Simulation summary

MnSeO₃ [R3̄] / r2SCAN+U / density ρ 4.17 g/cm³
Cs₂KCd₃As₃ [P6₃/mcm] / r2SCAN+rVV10 / density ρ 4.86 g/cm³ / energy above the lowest-energy combination of other phases 54 meV per atom / cohesion energy 2.25 eV per atom
RbBr [P6₃/mmc] / HSE06 / calculated band gap Eg 5.21 eV [expt.: RbBr (rocksalt, Fm-3m): band gap = 7.4 eV]
LuOCl [P4/nmm] / PBE / density ρ 6.37 g/cm³ / energy above the lowest-energy combination of other phases 82 meV per atom / cohesion energy 5.88 eV per atom